First-principles data

We ran the study of a defect in HSE06 (on r2SCAN+rVV10's structures) on a vacancy on the N sublattice (V<sub>N</sub>) in Al<sub>2</sub>N<sub>3</sub>H<sub>3</sub> [P2<sub>1</sub>, no. 4] and found that its donor level below the CBM (HSE06) is 2.21 eV, its HSE06 acceptor ionisation energy of the defect, measured from the top of the valence band is 2.72 eV and its depth of the deepest anion vacancy level from the nearest band edge (HSE06) is 2.21 eV.
We ran r2SCAN+U on MnTi2O6 [Fddd] and found that its ΔE<sub>f</sub> is -2.77 eV per atom.
We ran HSE06 on SnZnN<sub>2</sub> [P-4m2, no. 115] and found that its ΔE<sub>f</sub> is 0.04 eV per atom.
We ran G0W0 from r2SCAN on SiC<sub>2</sub> [Pna2<sub>1</sub>, no. 33] and found that its computed G0W0+SOC direct band gap is 4.12 eV and its computed difference between the direct and fundamental band gaps (G0W0+SOC) is 0.84 eV.
We ran r2SCAN on the (210) surface of Ti4NiCd4 [I4/mmm] and found that its surface energy is 1.33 J m-2.
When Na2Lu4Si9ON16 [Cm] is calculated with r2SCAN, the cell volume per atom is 11.8 A^3/atom.
We ran r2SCAN on Ir<sub>2</sub>RhMgO<sub>8</sub> [Immm, no. 71] and found that its B<sub>0</sub> is 220 GPa.
When Mn<sub>2</sub>B [P-1, no. 2] is calculated with r2SCAN (remark: the magnetic order is undecided), the largest atom-resolved magnetic moment is 3.90 Bohr magnetons, the saturation magnetization is 0.51 T, the absolute DOS spin polarization at E<sub>F</sub> is 6 % and the energy advantage of parallel spin alignment over the best alternative arrangement is -115 meV per magnetic atom.
We ran HSE06 on Ag3SiO4 [R3c] and found that its cell volume per atom is 13.3 A^3/atom.
We ran r2SCAN+rVV10 on the (11-20) surface of BSCl [P3m1, no. 156] and found that its valence band maximum below the vacuum level is 6.69 eV.
We ran r2SCAN+rVV10 on Bi<sub>2</sub>Y<sub>5</sub>Te<sub>4</sub> [R-3m, no. 166] and found that its shear modulus of elasticity is 20 GPa and its elastic modulus is 51 GPa.
When W2OsN [P63/mmc] is calculated with r2SCAN, the B<sub>0</sub> is 390 GPa.
We ran r2SCAN on ordered Sr<sub>2</sub>Ca<sub>3</sub>O<sub>13</sub>P<sub>3</sub> [P-1, no. 2] and found that its mass per unit volume is 3.63 g cm⁻³, its energy relative to competing phases is 1 meV/atom and its cohesive energy E<sub>c</sub> is 5.80 eV per atom.
When Nb<sub>2</sub>TiB<sub>6</sub> [P6/mmm, no. 191] is calculated with r2SCAN, the shear modulus of elasticity is 240 GPa and the elastic modulus is 562 GPa.
When ZrSn2O6 [Pbcn] is calculated with r2SCAN, the cell volume per atom is 12.1 A^3/atom.
When SnGeSbTe [R-3m, no. 166] is calculated with r2SCAN+rVV10, the net spin moment is 0.00 Bohr magnetons per atom.
When ZnSiAs<sub>2</sub> [P-4m2, no. 115] is calculated with r2SCAN, the mass per unit volume is 4.71 g cm⁻³ and the cohesive energy E<sub>c</sub> is 3.20 eV per atom. As measured, ZnSiAs2 (I-42d) has a density of 4.72 g/cm³ (X-ray).
We ran r2SCAN on Ir28Zn28B [C2/m] and found that its ΔE<sub>f</sub> is -0.22 eV per atom.
We ran r2SCAN on Mo<sub>3</sub>Gd<sub>25</sub>O<sub>48</sub> [R-3, no. 148] and found that its mass per unit volume is 7.68 g cm⁻³, its energy relative to competing phases is 26 meV/atom, its cohesive energy E<sub>c</sub> is 6.76 eV per atom and its electronic DOS g(E<sub>F</sub>) is 0.38 per eV per atom.
We ran r2SCAN+U on Co<sub>3</sub>CaAs<sub>8</sub>O<sub>16</sub> [P2, no. 3] and found that its shear modulus of elasticity is 22 GPa and its elastic modulus is 58 GPa.
When the (10-10) surface of Ga<sub>6</sub>ZnON<sub>6</sub> [P6<sub>3</sub>, no. 173] is calculated with RPBE (remark: on the GaN side of (10−10), C nearest to Ga, H to N), the DFT-RPBE CH<sub>4</sub> dissociation barrier starting from the gas-phase molecule is 1.11 eV and the E<sub>TS</sub> for CH<sub>4</sub> dissociation in RPBE is 1.11 eV.
When Al<sub>6</sub>Co [Cmcm, no. 63] is calculated with r2SCAN, the ΔE<sub>f</sub> is -0.16 eV per atom.
We ran r2SCAN+rVV10 on Sn<sub>8</sub>In<sub>3</sub>Ir<sub>9</sub>K<sub>3</sub> [P3m1, no. 156] and found that its computed band gap E<sub>g</sub> is 0.00 eV.
We ran HSE06 on CdCu<sub>2</sub>GeO<sub>4</sub> [C2/c, no. 15] and found that its computed direct band gap is 1.81 eV and its computed band gap with SOC is 1.77 eV.